Relaxed structures from a DFT study of SiHMe3 adsorbed on bare Cu2O(111)

They can include metastable forms and reference structures, such as a clean host or a free molecule. Learned potentials proposed many of the starting structures, and made any amorphous part.

A slab (C3Cu64H10O32Si), relaxed in r2SCAN+rVV10 with the first 48 atoms held:
110
Lattice="11.9648 0 0 -5.9824 10.3618 0 0 0 30" pbc="T T F"
O 3.5 1.739 5
O 9.482 1.739 5
O 0.509 6.92 5
O 6.491 6.92 5
Cu -1.04 2.603 5.627
Cu 4.942 2.603 5.627
Cu -4.031 7.784 5.627
Cu 1.951 7.784 5.627
Cu 3.378 0.077 5.687
Cu 9.361 0.077 5.687
Cu 2.124 2.662 5.716
Cu 8.107 2.662 5.716
Cu 0.387 5.258 5.687
Cu 6.369 5.258 5.687
Cu -0.867 7.843 5.716
Cu 5.116 7.843 5.716
O 0.505 3.472 6.111
O 6.487 3.472 6.111
O -2.486 8.653 6.111
O 3.496 8.653 6.111
Cu -2.011 4.684 6.224
Cu 3.971 4.684 6.224
Cu -5.002 9.865 6.224
Cu 0.98 9.865 6.224
O -0.15 0.395 7.472
O 5.833 0.395 7.472
O -3.141 5.576 7.472
O 2.841 5.576 7.472
Cu 0.05 3.676 7.914
Cu 6.032 3.676 7.914
Cu -2.941 8.857 7.914
Cu 3.041 8.857 7.914
Cu 1.334 1.229 8.211
Cu 4.325 1.218 8.158
Cu 7.316 1.229 8.211
Cu 10.307 1.218 8.158
Cu -1.658 6.41 8.211
Cu 1.334 6.399 8.158
Cu 4.325 6.41 8.211
Cu 7.316 6.399 8.158
Cu 2.772 3.872 8.253
Cu 8.754 3.872 8.253
Cu -0.219 9.053 8.253
Cu 5.763 9.053 8.253
O 2.842 2.11 8.836
O 8.824 2.11 8.836
O -0.149 7.291 8.836
O 5.833 7.291 8.836
O -0.18 3.711 9.75
O 5.71 3.888 9.736
O -3.253 8.922 9.745
O 2.684 9.086 9.724
Cu 1.271 4.729 10.301
Cu 7.3 4.665 10.311
Cu -1.763 9.904 10.274
Cu -0.193 1.993 10.436
Cu 5.691 2.18 10.449
Cu -1.664 4.548 10.448
Cu 4.227 4.788 10.381
Cu -3.168 7.188 10.393
Cu 2.699 7.376 10.436
Cu 4.217 9.857 10.436
Cu 1.209 9.988 10.391
Cu -4.737 9.761 10.462
Cu 2.809 1.835 10.66
Cu 8.665 2.126 10.663
Cu -0.22 7.023 10.664
Cu 5.622 7.261 10.663
O 2.726 5.641 11.05
O 11.735 0.281 11.14
O 5.671 0.446 11.058
O -3.133 5.46 11.054
O 2.865 1.442 12.48
O 8.521 2.179 12.501
Cu 2.495 4.403 12.46
O -0.229 6.662 12.495
O 5.399 7.244 12.502
Cu -0.626 9.565 12.451
Cu 7.793 5.458 12.633
Cu 8.466 0.352 12.792
Cu 10.265 2.683 12.825
Cu 3.845 8.214 12.769
Cu 11.233 0.15 12.937
Cu 1.337 2.358 12.945
Cu 4.168 2.684 12.892
Cu 6.966 3.103 12.88
Cu -0.032 4.865 12.879
Cu 5.406 5.451 12.947
Cu 7.108 7.805 12.917
Cu 1.081 7.905 12.871
Cu -3.102 10 12.876
Cu -1.79 7.532 12.972
O 2.365 9.027 13.432
O -0.126 3.193 13.564
O 5.433 3.765 13.578
O -3.275 8.345 13.592
H 5.118 9.806 14.3
H 1.409 1.467 15.43
H 10.476 2.399 15.538
H -4.17 10.104 15.577
Si 11.332 0.088 15.713
H 9.143 1.232 15.674
C 1.156 0.536 15.944
C 10.146 1.481 16.027
H 5.552 8.076 16.389
H 3.863 8.602 16.39
C 4.883 8.902 16.641
H 1.361 0.679 17.01
H 10.086 1.668 17.104
H 4.938 9.066 17.72

A slab (C3Cu64H10O32Si), relaxed in r2SCAN+rVV10 with the first 48 atoms held:
110
Lattice="11.9648 0 0 -5.9824 10.3618 0 0 0 30" pbc="T T F"
O 3.5 1.739 5
O 9.482 1.739 5
O 0.509 6.92 5
O 6.491 6.92 5
Cu -1.04 2.603 5.627
Cu 4.942 2.603 5.627
Cu -4.031 7.784 5.627
Cu 1.951 7.784 5.627
Cu 3.378 0.077 5.687
Cu 9.361 0.077 5.687
Cu 2.124 2.662 5.716
Cu 8.107 2.662 5.716
Cu 0.387 5.258 5.687
Cu 6.369 5.258 5.687
Cu -0.867 7.843 5.716
Cu 5.116 7.843 5.716
O 0.505 3.472 6.111
O 6.487 3.472 6.111
O -2.486 8.653 6.111
O 3.496 8.653 6.111
Cu -2.011 4.684 6.224
Cu 3.971 4.684 6.224
Cu -5.002 9.865 6.224
Cu 0.98 9.865 6.224
O -0.15 0.395 7.472
O 5.833 0.395 7.472
O -3.141 5.576 7.472
O 2.841 5.576 7.472
Cu 0.05 3.676 7.914
Cu 6.032 3.676 7.914
Cu -2.941 8.857 7.914
Cu 3.041 8.857 7.914
Cu 1.334 1.229 8.211
Cu 4.325 1.218 8.158
Cu 7.316 1.229 8.211
Cu 10.307 1.218 8.158
Cu -1.658 6.41 8.211
Cu 1.334 6.399 8.158
Cu 4.325 6.41 8.211
Cu 7.316 6.399 8.158
Cu 2.772 3.872 8.253
Cu 8.754 3.872 8.253
Cu -0.219 9.053 8.253
Cu 5.763 9.053 8.253
O 2.842 2.11 8.836
O 8.824 2.11 8.836
O -0.149 7.291 8.836
O 5.833 7.291 8.836
O -0.245 3.804 9.74
O 5.747 3.783 9.739
O 2.737 8.945 9.74
O -3.227 8.988 9.74
Cu 7.255 4.733 10.279
Cu 1.234 9.878 10.288
Cu 4.253 9.872 10.28
Cu -0.248 2.087 10.44
Cu 5.753 2.062 10.436
Cu 1.264 4.643 10.421
Cu 4.25 4.616 10.435
Cu -1.709 4.726 10.383
Cu 2.771 7.219 10.415
Cu -3.201 7.268 10.437
Cu -1.732 9.839 10.444
Cu -4.701 9.908 10.386
Cu 8.828 1.789 10.67
Cu 2.77 2 10.662
Cu 5.844 7.007 10.673
Cu -0.174 7.157 10.666
O 5.752 0.339 11.108
O 11.713 0.353 11.057
O 2.769 5.5 11.1
O 8.756 5.541 11.082
Cu 8.538 4.083 12.282
Cu 5.552 9.348 12.346
O 8.912 1.211 12.464
O 2.69 1.928 12.498
O 5.957 6.524 12.484
O -0.185 7.005 12.512
Cu 0.406 9.739 12.619
Cu 2.665 0.097 12.75
Cu 4.393 2.565 12.806
Cu 1.114 2.825 12.803
Cu -0.228 5.185 12.812
Cu 7.335 7.722 12.803
Cu -1.705 8.027 12.766
Cu 10.239 2.437 12.858
Cu 6.093 4.714 12.866
Cu 2.481 5.042 12.911
Cu 7.39 2.121 12.973
Cu 2.95 9.811 13.022
Cu 4.436 7.38 13.059
Cu 1.444 7.619 13.076
O -3.256 8.758 13.336
O -0.42 3.512 13.468
O 5.968 3.046 13.558
O 2.999 8.171 13.803
H 3.326 4.936 14.207
H 2.057 2.366 15.42
H 0.278 4.893 15.489
H 3.805 2.503 15.67
Si 2.75 4.736 15.654
H 1.009 6.506 15.669
C 2.833 2.906 15.968
C 1.071 5.461 15.981
H 4.059 6.741 16.238
H 5.08 5.293 16.269
C 4.094 5.687 16.524
H 2.695 2.704 17.034
H 0.893 5.428 17.061
H 3.974 5.624 17.609

A slab (C3Cu64H10O32Si), relaxed in r2SCAN+rVV10 with the first 48 atoms held:
110
Lattice="11.9648 0 0 -5.9824 10.3618 0 0 0 30" pbc="T T F"
O 3.5 1.739 5
O 9.482 1.739 5
O 0.509 6.92 5
O 6.491 6.92 5
Cu -1.04 2.603 5.627
Cu 4.942 2.603 5.627
Cu -4.031 7.784 5.627
Cu 1.951 7.784 5.627
Cu 3.378 0.077 5.687
Cu 9.361 0.077 5.687
Cu 2.124 2.662 5.716
Cu 8.107 2.662 5.716
Cu 0.387 5.258 5.687
Cu 6.369 5.258 5.687
Cu -0.867 7.843 5.716
Cu 5.116 7.843 5.716
O 0.505 3.472 6.111
O 6.487 3.472 6.111
O -2.486 8.653 6.111
O 3.496 8.653 6.111
Cu -2.011 4.684 6.224
Cu 3.971 4.684 6.224
Cu -5.002 9.865 6.224
Cu 0.98 9.865 6.224
O -0.15 0.395 7.472
O 5.833 0.395 7.472
O -3.141 5.576 7.472
O 2.841 5.576 7.472
Cu 0.05 3.676 7.914
Cu 6.032 3.676 7.914
Cu -2.941 8.857 7.914
Cu 3.041 8.857 7.914
Cu 1.334 1.229 8.211
Cu 4.325 1.218 8.158
Cu 7.316 1.229 8.211
Cu 10.307 1.218 8.158
Cu -1.658 6.41 8.211
Cu 1.334 6.399 8.158
Cu 4.325 6.41 8.211
Cu 7.316 6.399 8.158
Cu 2.772 3.872 8.253
Cu 8.754 3.872 8.253
Cu -0.219 9.053 8.253
Cu 5.763 9.053 8.253
O 2.842 2.11 8.836
O 8.824 2.11 8.836
O -0.149 7.291 8.836
O 5.833 7.291 8.836
O -0.249 3.798 9.74
O 5.743 3.788 9.739
O 2.737 8.938 9.74
O -3.228 8.991 9.741
Cu 7.251 4.735 10.283
Cu 1.238 9.876 10.289
Cu 4.251 9.869 10.277
Cu -0.254 2.08 10.438
Cu 5.756 2.069 10.44
Cu 1.261 4.636 10.422
Cu 4.245 4.616 10.44
Cu -1.714 4.722 10.379
Cu 2.767 7.212 10.417
Cu -3.203 7.271 10.437
Cu -1.732 9.847 10.439
Cu -4.704 9.902 10.395
Cu 8.807 1.78 10.667
Cu 2.776 2.004 10.662
Cu 5.837 7.018 10.673
Cu -0.191 7.136 10.665
O 5.755 0.343 11.101
O 11.71 0.349 11.063
O 2.762 5.495 11.107
O 8.753 5.543 11.079
Cu 8.547 4.089 12.287
Cu 5.51 9.356 12.36
O 8.865 1.192 12.458
O 2.699 1.934 12.498
O 5.946 6.554 12.487
O -0.226 6.941 12.507
Cu 0.335 9.668 12.589
Cu 2.682 0.104 12.751
Cu 4.394 2.588 12.812
Cu 1.104 2.794 12.811
Cu -0.264 5.123 12.817
Cu 7.328 7.746 12.802
Cu -1.719 7.997 12.774
Cu 10.207 2.398 12.864
Cu 6.09 4.746 12.871
Cu 2.433 5.019 12.912
Cu 7.371 2.143 12.973
Cu 2.902 9.787 13.003
Cu 4.405 7.38 13.052
Cu 1.399 7.573 13.067
O -3.252 8.766 13.341
O -0.439 3.451 13.482
O 5.963 3.082 13.567
O 2.949 8.147 13.787
H 3.281 4.925 14.212
H 2.044 2.37 15.457
H 0.231 4.872 15.48
H 0.941 6.496 15.639
H 3.788 2.533 15.715
Si 2.704 4.749 15.661
C 2.81 2.926 16.003
C 1.013 5.457 15.969
H 3.982 6.782 16.214
H 5.023 5.349 16.281
C 4.029 5.735 16.522
H 0.828 5.439 17.048
H 2.668 2.735 17.071
H 3.902 5.692 17.607

A slab (C3Cu64H10O32Si), relaxed in r2SCAN+rVV10 with the first 48 atoms held:
110
Lattice="11.9648 0 0 -5.9824 10.3618 0 0 0 30" pbc="T T F"
O 3.5 1.739 5
O 9.482 1.739 5
O 0.509 6.92 5
O 6.491 6.92 5
Cu -1.04 2.603 5.627
Cu 4.942 2.603 5.627
Cu -4.031 7.784 5.627
Cu 1.951 7.784 5.627
Cu 3.378 0.077 5.687
Cu 9.361 0.077 5.687
Cu 2.124 2.662 5.716
Cu 8.107 2.662 5.716
Cu 0.387 5.258 5.687
Cu 6.369 5.258 5.687
Cu -0.867 7.843 5.716
Cu 5.116 7.843 5.716
O 0.505 3.472 6.111
O 6.487 3.472 6.111
O -2.486 8.653 6.111
O 3.496 8.653 6.111
Cu -2.011 4.684 6.224
Cu 3.971 4.684 6.224
Cu -5.002 9.865 6.224
Cu 0.98 9.865 6.224
O -0.15 0.395 7.472
O 5.833 0.395 7.472
O -3.141 5.576 7.472
O 2.841 5.576 7.472
Cu 0.05 3.676 7.914
Cu 6.032 3.676 7.914
Cu -2.941 8.857 7.914
Cu 3.041 8.857 7.914
Cu 1.334 1.229 8.211
Cu 4.325 1.218 8.158
Cu 7.316 1.229 8.211
Cu 10.307 1.218 8.158
Cu -1.658 6.41 8.211
Cu 1.334 6.399 8.158
Cu 4.325 6.41 8.211
Cu 7.316 6.399 8.158
Cu 2.772 3.872 8.253
Cu 8.754 3.872 8.253
Cu -0.219 9.053 8.253
Cu 5.763 9.053 8.253
O 2.842 2.11 8.836
O 8.824 2.11 8.836
O -0.149 7.291 8.836
O 5.833 7.291 8.836
O -0.185 3.916 9.741
O -3.31 8.866 9.732
O 2.775 9.088 9.741
O 5.755 3.735 9.751
Cu 4.289 4.737 10.289
Cu -4.729 9.912 10.307
Cu 1.19 9.859 10.323
Cu 5.695 1.999 10.401
Cu -0.166 2.2 10.44
Cu 1.312 4.807 10.378
Cu -3.269 7.153 10.444
Cu 2.827 7.376 10.445
Cu -1.816 9.703 10.431
Cu 4.278 9.972 10.374
Cu 7.255 4.553 10.477
Cu -1.711 4.687 10.457
Cu 2.777 1.835 10.664
Cu 8.916 2.102 10.667
Cu 5.759 7.009 10.659
Cu -0.081 7.318 10.667
O -0.203 0.464 11.047
O 2.828 5.639 11.047
O 5.626 0.268 11.057
O 8.719 5.447 11.172
Cu 3.099 4.383 12.436
O 2.704 1.475 12.493
O 9.041 2.086 12.51
O 5.638 6.63 12.48
O 0.01 7.368 12.508
Cu 6.008 9.594 12.462
Cu 6.658 0.248 12.644
Cu -1.371 3.06 12.767
Cu 0.035 5.539 12.798
Cu -1.731 7.88 12.834
Cu 9.056 0.289 12.946
Cu 7.312 2.615 12.878
Cu 1.395 2.721 12.86
Cu 5.578 4.826 12.874
Cu 7.167 7.551 12.944
Cu 4.34 7.875 12.888
Cu 1.559 8.291 12.899
Cu -3.435 10.037 12.882
Cu 4.258 2.352 12.972
Cu -2.629 5.398 12.961
O 0.119 3.848 13.435
O 5.745 3.167 13.582
O -3.319 8.363 13.556
O 3.09 8.967 13.583
H 8.211 4.821 14.396
H -1.95 5.154 14.771
C -3.002 5.204 15.127
H 8.95 1.891 15.261
H -3.255 6.23 15.395
H -1.395 2.466 15.687
C 9.548 2.348 16.057
H 6.45 3.465 16.128
Si 8.816 3.983 16.57
H 9.569 1.646 16.893
C 7.009 3.833 16.995
H 6.585 4.795 17.286
H -2.375 4.556 17.705
H 6.853 3.135 17.82

A slab (C3Cu64H10O32Si), relaxed in r2SCAN+rVV10 with the first 48 atoms held:
110
Lattice="11.9648 0 0 -5.9824 10.3618 0 0 0 30" pbc="T T F"
O 3.5 1.739 5
O 9.482 1.739 5
O 0.509 6.92 5
O 6.491 6.92 5
Cu -1.04 2.603 5.627
Cu 4.942 2.603 5.627
Cu -4.031 7.784 5.627
Cu 1.951 7.784 5.627
Cu 3.378 0.077 5.687
Cu 9.361 0.077 5.687
Cu 2.124 2.662 5.716
Cu 8.107 2.662 5.716
Cu 0.387 5.258 5.687
Cu 6.369 5.258 5.687
Cu -0.867 7.843 5.716
Cu 5.116 7.843 5.716
O 0.505 3.472 6.111
O 6.487 3.472 6.111
O -2.486 8.653 6.111
O 3.496 8.653 6.111
Cu -2.011 4.684 6.224
Cu 3.971 4.684 6.224
Cu -5.002 9.865 6.224
Cu 0.98 9.865 6.224
O -0.15 0.395 7.472
O 5.833 0.395 7.472
O -3.141 5.576 7.472
O 2.841 5.576 7.472
Cu 0.05 3.676 7.914
Cu 6.032 3.676 7.914
Cu -2.941 8.857 7.914
Cu 3.041 8.857 7.914
Cu 1.334 1.229 8.211
Cu 4.325 1.218 8.158
Cu 7.316 1.229 8.211
Cu 10.307 1.218 8.158
Cu -1.658 6.41 8.211
Cu 1.334 6.399 8.158
Cu 4.325 6.41 8.211
Cu 7.316 6.399 8.158
Cu 2.772 3.872 8.253
Cu 8.754 3.872 8.253
Cu -0.219 9.053 8.253
Cu 5.763 9.053 8.253
O 2.842 2.11 8.836
O 8.824 2.11 8.836
O -0.149 7.291 8.836
O 5.833 7.291 8.836
O 5.706 3.706 9.73
O -0.236 3.85 9.725
O -3.261 8.974 9.735
O 2.741 8.957 9.725
Cu 4.286 4.741 10.312
Cu 7.202 4.656 10.289
Cu 1.256 4.796 10.322
Cu 4.229 9.913 10.277
Cu 5.713 1.981 10.427
Cu -0.199 2.122 10.385
Cu -1.747 4.695 10.381
Cu -3.249 7.248 10.435
Cu 2.756 7.248 10.425
Cu -1.764 9.841 10.418
Cu -4.713 9.937 10.363
Cu 1.257 9.756 10.461
Cu 2.75 1.81 10.728
Cu 8.747 1.849 10.674
Cu 5.848 6.989 10.677
Cu -0.261 7.06 10.662
O 11.704 0.391 11.015
O 8.688 5.505 11.041
O 5.762 0.253 11.133
O 2.798 5.547 11.107
Cu 2.776 3.952 12.097
Cu 8.509 4.154 12.359
Cu 5.503 9.471 12.389
Cu 2.647 0.165 12.485
O 8.753 1.454 12.51
O 5.916 6.556 12.508
O -0.367 6.81 12.496
Cu 1.349 2.212 12.642
Cu 4.052 2.125 12.738
Cu -0.26 4.951 12.707
Cu 1.27 7.673 12.718
Cu -1.915 7.833 12.652
Cu 10.286 2.452 12.804
Cu 5.836 4.704 12.799
Cu 2.931 9.988 12.803
Cu 7.14 2.267 12.908
Cu 4.357 7.47 12.899
Cu 7.263 7.791 12.86
Cu -0.624 10.241 12.892
O -0.106 3.215 13.232
O -3.299 8.845 13.345
O 5.569 3.003 13.393
O 2.838 8.288 13.409
H -2.078 9.442 14.526
O -1.199 9.879 14.662
H 7.696 0.376 15.217
H 1.173 7.847 15.368
H 6.548 1.592 15.805
H -0.377 7.197 15.929
C 6.978 0.608 16.012
C 0.388 7.953 16.124
Si -0.319 9.668 16.101
H 7.541 0.668 16.947
H 0.836 7.729 17.096
H 4.013 0.581 17.426
H -2.357 9.218 17.426
C -1.538 9.94 17.476
H -1.06 9.826 18.451

A slab (C3Cu64H10O32Si), relaxed in r2SCAN+rVV10 with the first 48 atoms held:
110
Lattice="11.9648 0 0 -5.9824 10.3618 0 0 0 30" pbc="T T F"
O 3.5 1.739 5
O 9.482 1.739 5
O 0.509 6.92 5
O 6.491 6.92 5
Cu -1.04 2.603 5.627
Cu 4.942 2.603 5.627
Cu -4.031 7.784 5.627
Cu 1.951 7.784 5.627
Cu 3.378 0.077 5.687
Cu 9.361 0.077 5.687
Cu 2.124 2.662 5.716
Cu 8.107 2.662 5.716
Cu 0.387 5.258 5.687
Cu 6.369 5.258 5.687
Cu -0.867 7.843 5.716
Cu 5.116 7.843 5.716
O 0.505 3.472 6.111
O 6.487 3.472 6.111
O -2.486 8.653 6.111
O 3.496 8.653 6.111
Cu -2.011 4.684 6.224
Cu 3.971 4.684 6.224
Cu -5.002 9.865 6.224
Cu 0.98 9.865 6.224
O -0.15 0.395 7.472
O 5.833 0.395 7.472
O -3.141 5.576 7.472
O 2.841 5.576 7.472
Cu 0.05 3.676 7.914
Cu 6.032 3.676 7.914
Cu -2.941 8.857 7.914
Cu 3.041 8.857 7.914
Cu 1.334 1.229 8.211
Cu 4.325 1.218 8.158
Cu 7.316 1.229 8.211
Cu 10.307 1.218 8.158
Cu -1.658 6.41 8.211
Cu 1.334 6.399 8.158
Cu 4.325 6.41 8.211
Cu 7.316 6.399 8.158
Cu 2.772 3.872 8.253
Cu 8.754 3.872 8.253
Cu -0.219 9.053 8.253
Cu 5.763 9.053 8.253
O 2.842 2.11 8.836
O 8.824 2.11 8.836
O -0.149 7.291 8.836
O 5.833 7.291 8.836
O -0.238 3.754 9.745
O 5.654 3.981 9.709
O 2.645 9.072 9.722
O -3.201 8.985 9.75
Cu 7.261 4.712 10.285
Cu 4.248 9.848 10.264
Cu -1.728 9.976 10.31
Cu -0.184 2.02 10.389
Cu 5.643 2.284 10.433
Cu -1.712 4.623 10.444
Cu 1.216 4.689 10.42
Cu 4.159 4.819 10.41
Cu -3.162 7.245 10.383
Cu 2.631 7.366 10.44
Cu 1.191 10.009 10.39
Cu -4.698 9.814 10.451
Cu 2.748 1.995 10.662
Cu 8.54 2.239 10.663
Cu -0.291 7.16 10.664
Cu 5.557 7.447 10.66
O 11.733 0.297 11.058
O 5.701 0.558 11.052
O 8.77 5.52 11.054
O 2.654 5.643 11.097
Cu 10.467 0.682 12.411
Cu 7.553 5.935 12.437
O 2.687 1.899 12.503
O 8.175 2.485 12.483
O -0.416 7.028 12.507
O 5.206 7.747 12.472
Cu -0.797 10.019 12.632
Cu 1.103 2.811 12.798
Cu 3.989 3.16 12.835
Cu -0.342 5.202 12.789
Cu 2.724 0.088 12.874
Cu 9.913 2.995 12.852
Cu 6.702 3.532 12.877
Cu 2.266 5.156 12.902
Cu -1.973 7.933 12.934
Cu 6.94 8.249 12.872
Cu 0.897 8.261 12.91
Cu 3.664 8.683 12.874
Cu 8.147 0.7 12.969
Cu 5.227 5.969 12.958
O -0.434 3.516 13.442
O -3.44 8.779 13.545
O 5.206 4.282 13.57
O 2.147 9.369 13.588
H 2.49 6.017 14.188
H 1.719 3.048 15.441
H -0.283 5.345 15.546
H 3.464 3.366 15.577
Si 2.183 5.484 15.633
H 0.25 7.032 15.685
C 2.475 3.67 15.926
C 0.442 6.01 16.022
H 4.468 6.241 16.175
H 3.321 7.585 16.273
C 3.464 6.526 16.498
H 2.424 3.483 17.005
H 0.274 5.977 17.102
H 3.406 6.396 17.582

A slab (C3Cu64H10O32Si), relaxed in r2SCAN+rVV10 with the first 48 atoms held:
110
Lattice="11.9648 0 0 -5.9824 10.3618 0 0 0 30" pbc="T T F"
O 3.5 1.739 5
O 9.482 1.739 5
O 0.509 6.92 5
O 6.491 6.92 5
Cu -1.04 2.603 5.627
Cu 4.942 2.603 5.627
Cu -4.031 7.784 5.627
Cu 1.951 7.784 5.627
Cu 3.378 0.077 5.687
Cu 9.361 0.077 5.687
Cu 2.124 2.662 5.716
Cu 8.107 2.662 5.716
Cu 0.387 5.258 5.687
Cu 6.369 5.258 5.687
Cu -0.867 7.843 5.716
Cu 5.116 7.843 5.716
O 0.505 3.472 6.111
O 6.487 3.472 6.111
O -2.486 8.653 6.111
O 3.496 8.653 6.111
Cu -2.011 4.684 6.224
Cu 3.971 4.684 6.224
Cu -5.002 9.865 6.224
Cu 0.98 9.865 6.224
O -0.15 0.395 7.472
O 5.833 0.395 7.472
O -3.141 5.576 7.472
O 2.841 5.576 7.472
Cu 0.05 3.676 7.914
Cu 6.032 3.676 7.914
Cu -2.941 8.857 7.914
Cu 3.041 8.857 7.914
Cu 1.334 1.229 8.211
Cu 4.325 1.218 8.158
Cu 7.316 1.229 8.211
Cu 10.307 1.218 8.158
Cu -1.658 6.41 8.211
Cu 1.334 6.399 8.158
Cu 4.325 6.41 8.211
Cu 7.316 6.399 8.158
Cu 2.772 3.872 8.253
Cu 8.754 3.872 8.253
Cu -0.219 9.053 8.253
Cu 5.763 9.053 8.253
O 2.842 2.11 8.836
O 8.824 2.11 8.836
O -0.149 7.291 8.836
O 5.833 7.291 8.836
O 5.702 3.899 9.733
O -3.234 8.927 9.748
O 2.662 9.084 9.72
O -0.167 3.717 9.753
Cu 1.283 4.737 10.307
Cu 7.296 4.668 10.308
Cu -1.752 9.92 10.28
Cu -0.183 1.991 10.42
Cu -1.654 4.552 10.445
Cu 4.225 4.802 10.388
Cu -3.158 7.191 10.392
Cu 2.684 7.38 10.442
Cu -4.729 9.762 10.445
Cu 4.204 9.858 10.403
Cu 1.197 9.994 10.392
Cu 5.686 2.196 10.455
Cu 2.802 1.841 10.663
Cu 8.654 2.151 10.66
Cu -0.218 7.024 10.666
Cu 5.623 7.288 10.664
O -3.13 5.458 11.044
O 11.725 0.27 11.086
O 5.678 0.465 11.075
O 2.73 5.655 11.07
O 2.858 1.473 12.49
O 8.504 2.212 12.498
Cu 2.464 4.434 12.487
O -0.223 6.671 12.499
O 5.397 7.322 12.504
Cu -0.634 9.577 12.457
Cu 7.789 5.509 12.616
Cu 8.494 0.382 12.791
Cu 10.245 2.704 12.845
Cu 3.856 8.296 12.801
Cu 11.102 0.22 12.89
Cu 4.16 2.727 12.88
Cu 6.952 3.15 12.864
Cu -0.049 4.875 12.903
Cu 5.403 5.523 12.94
Cu 7.121 7.846 12.91
Cu 1.09 7.921 12.858
Cu -3.089 10.032 12.891
Cu 1.33 2.386 12.967
Cu -1.782 7.545 12.976
O 2.35 9.064 13.445
O 5.418 3.829 13.548
O -0.146 3.201 13.586
O -3.26 8.372 13.591
H -5.966 10.354 14.167
H 8.95 0.325 15.459
H 9.794 1.891 15.518
Si 11.406 0.006 15.626
H 4.538 8.061 15.568
H 6.291 8.058 15.825
C 9.783 0.871 15.908
H 0.891 1.949 16.055
C 5.359 8.565 16.084
H 1.807 0.441 16.215
C 0.851 0.923 16.429
H 9.611 0.927 16.988
H 5.198 8.45 17.16
H 0.724 0.96 17.514

A slab (C3Cu64H10O32Si), relaxed in r2SCAN+rVV10 with the first 48 atoms held:
110
Lattice="11.9648 0 0 -5.9824 10.3618 0 0 0 30" pbc="T T F"
O 3.5 1.739 5
O 9.482 1.739 5
O 0.509 6.92 5
O 6.491 6.92 5
Cu -1.04 2.603 5.627
Cu 4.942 2.603 5.627
Cu -4.031 7.784 5.627
Cu 1.951 7.784 5.627
Cu 3.378 0.077 5.687
Cu 9.361 0.077 5.687
Cu 2.124 2.662 5.716
Cu 8.107 2.662 5.716
Cu 0.387 5.258 5.687
Cu 6.369 5.258 5.687
Cu -0.867 7.843 5.716
Cu 5.116 7.843 5.716
O 0.505 3.472 6.111
O 6.487 3.472 6.111
O -2.486 8.653 6.111
O 3.496 8.653 6.111
Cu -2.011 4.684 6.224
Cu 3.971 4.684 6.224
Cu -5.002 9.865 6.224
Cu 0.98 9.865 6.224
O -0.15 0.395 7.472
O 5.833 0.395 7.472
O -3.141 5.576 7.472
O 2.841 5.576 7.472
Cu 0.05 3.676 7.914
Cu 6.032 3.676 7.914
Cu -2.941 8.857 7.914
Cu 3.041 8.857 7.914
Cu 1.334 1.229 8.211
Cu 4.325 1.218 8.158
Cu 7.316 1.229 8.211
Cu 10.307 1.218 8.158
Cu -1.658 6.41 8.211
Cu 1.334 6.399 8.158
Cu 4.325 6.41 8.211
Cu 7.316 6.399 8.158
Cu 2.772 3.872 8.253
Cu 8.754 3.872 8.253
Cu -0.219 9.053 8.253
Cu 5.763 9.053 8.253
O 2.842 2.11 8.836
O 8.824 2.11 8.836
O -0.149 7.291 8.836
O 5.833 7.291 8.836
O 5.704 3.899 9.733
O -3.236 8.927 9.748
O 2.663 9.085 9.72
O -0.168 3.715 9.753
Cu 1.282 4.737 10.306
Cu 7.297 4.667 10.309
Cu -1.753 9.918 10.28
Cu -0.185 1.99 10.422
Cu -1.654 4.551 10.446
Cu 4.226 4.801 10.388
Cu -3.159 7.191 10.393
Cu 2.686 7.38 10.441
Cu -4.73 9.762 10.447
Cu 4.206 9.857 10.406
Cu 1.198 9.992 10.392
Cu 5.688 2.194 10.455
Cu 2.803 1.841 10.663
Cu 8.655 2.145 10.66
Cu -0.219 7.025 10.665
Cu 5.626 7.285 10.664
O -3.129 5.458 11.045
O 11.725 0.27 11.093
O 5.677 0.463 11.074
O 2.73 5.654 11.067
O 2.861 1.471 12.49
O 8.506 2.203 12.499
Cu 2.468 4.431 12.483
O -0.225 6.674 12.499
O 5.4 7.315 12.503
Cu -0.635 9.58 12.46
Cu 7.792 5.505 12.618
Cu 8.496 0.377 12.805
Cu 10.249 2.7 12.835
Cu 3.855 8.29 12.785
Cu 11.106 0.211 12.896
Cu 4.163 2.724 12.881
Cu 6.956 3.144 12.866
Cu -0.046 4.877 12.896
Cu 5.406 5.517 12.939
Cu 7.121 7.843 12.913
Cu 1.087 7.923 12.859
Cu -3.09 10.032 12.895
Cu 1.333 2.384 12.967
Cu -1.783 7.547 12.977
O 2.354 9.057 13.448
O -0.142 3.202 13.577
O 5.423 3.824 13.551
O -3.262 8.372 13.597
H 5.977 10.315 14.183
H 9.055 0.879 15.457
H 3.947 8.317 15.548
H 10.257 2.182 15.596
Si 5.379 10.33 15.634
H 5.659 7.868 15.682
C 9.986 1.182 15.941
C 4.897 8.575 16.022
H 1.258 1.497 16.171
H -4.193 10.171 16.238
C 0.971 0.49 16.485
H 9.803 1.233 17.02
H 4.783 8.45 17.102
H 0.845 0.496 17.57
